First-principles data

When Ga$_{2}$AuLa$_{3}$ (No. 123) is calculated with PBEsol, the formation energy is -0.61 eV/atom.
When SrLuAgS3 (Cmcm) is calculated with r2SCAN+D4 (remark: doubtful: it includes the strain energy of another functional's geometry), the formation energy is -1.87 eV/atom.
When CaSrBaB$_{2}$O$_{6}$ (No. 8) is calculated with BLYP (remark: doubtful: it includes the strain energy of another functional's geometry), the formation energy is -3.02 eV/atom.
When CuRuAlCo (No. 139) is calculated with r2SCAN+rVV10, the formation energy is -0.16 eV/atom.
We ran HSE06 on AuSbSe2 (R-3m) and found that its formation energy is -0.10 eV/atom.
We ran r2SCAN on Ge2N2S (I4/mmm) and found that its formation energy is 0.26 eV/atom.
When ordered Sn$_{0.5}$Ge$_{0.25}$Si$_{0.25}$ (No. 160) is calculated with r2SCAN, the formation energy is 0.13 eV/atom.
When cubic CdO2 (Pa-3) is calculated with MACE-MPA-0 (machine-learned potential), the formation energy is -0.71 eV/atom.
We ran PBEsol+D3 on La$_{2}$BaO$_{4}$ (No. 227) (remark: doubtful: it includes the strain energy of another functional's geometry) and found that its formation energy is -3.30 eV/atom.
When Ru$_{2}$GaV (No. 123) is calculated with r2SCAN, the formation energy is -0.46 eV/atom.
When YAgZn2 (Fm-3m) is calculated with WC (remark: doubtful: it includes the strain energy of another functional's geometry), the formation energy is -0.32 eV/atom.
When Pb$_{3}$CaF$_{8}$ (No. 221) is calculated with optPBE-vdW, the formation energy is -2.94 eV/atom.
We ran HSE06 on CuIr$_{4}$ (No. 87) and found that its formation energy is 0.08 eV/atom.
When GaTi$_{2}$B$_{6}$ (No. 166) is calculated with PBEsol, the formation energy is -0.54 eV/atom.
We ran PET-MAD-S 1.6 (machine-learned potential) on Pd$_{2}$ScZn$_{2}$ (No. 12) and found that its formation energy is -0.65 eV/atom.
When NbRb$_{2}$SeBr$_{4}$Cl (No. 107) is calculated with r2SCAN, the formation energy is -1.61 eV/atom.
When Zn$_{2}$Hg$_{5}$Se$_{7}$ (No. 119) is calculated with rev-vdW-DF2, the formation energy is -0.29 eV/atom.
When ordered Mg$_{2}$Ge$_{0.5}$Sn$_{0.5}$ (No. 166) is calculated with PBEsol, the formation energy is -0.24 eV/atom.
We ran PET-OMat-S (machine-learned potential) on PtLaGe (No. 109) and found that its formation energy is -1.10 eV/atom.
We ran r2SCAN+SOC on Al$_{2}$InNSb$_{2}$ (No. 8) and found that its formation energy is -0.29 eV/atom.
When CsHSe (I4mm) is calculated with r2SCAN+rVV10, the formation energy is -0.81 eV/atom. Experimentally, CsHSe (Pm-3m) has a formation enthalpy of -36.7 kcal/mol (298 K).
When GeHfO$_{4}$ (No. 65) is calculated with SevenNet-0 (machine-learned potential), the formation energy is -2.56 eV/atom.
When Ga4AlSbAs4 (R3m) is calculated with LDA, the formation energy is -0.30 eV/atom.
When MgAl4As4Se (R3m) is calculated with optB88-vdW (remark: doubtful: it includes the strain energy of another functional's geometry), the formation energy is -0.71 eV/atom.
When Y3CoAl3Si2 (P-62m) is calculated with PBEsol, the formation energy is -0.76 eV/atom.
When Ta$_{2}$Ge (No. 140) is calculated with mBEEF, the formation energy is -0.29 eV/atom.
When half-Heusler NiLuSb (No. 216) is calculated with PET-OMat-S (machine-learned potential), the formation energy is -0.88 eV/atom.
We ran PET-OMAD-S (machine-learned potential) on ordered Cd$_{0.4}$Mg$_{0.6}$S$_{0.6}$Se$_{0.4}$ (No. 44) and found that its formation energy is -1.04 eV/atom.
We ran MACE-MPA-0 (machine-learned potential) on Y$_{4}$Te$_{3}$Se$_{3}$S (No. 5) and found that its formation energy is -1.61 eV/atom.
When Ga$_{2}$Se$_{5}$ (No. 87) is calculated with PET-MAD-S 1.6+D3(BJ) (machine-learned potential), the formation energy is -0.46 eV/atom.
When ZnLaMg (No. 189) is calculated with LDA, the formation energy is -0.24 eV/atom.
We ran r2SCAN on InAuMg$_{2}$Se$_{4}$ (No. 8) and found that its formation energy is -0.90 eV/atom.